Simulation summary

formula; space group; functional; density [g/cm³]; mean distance to the nearest neighbour [Å]; lattice constant a [Å]; lattice constant b [Å]; lattice constant c [Å]; mean distance from the Co site to its 4 nearest neighbours [Å]
Mg2Co5O7; Imm2; DFT (PBEsol); 4.866; 1.912; 3.198; 22.22; 4.372; 1.942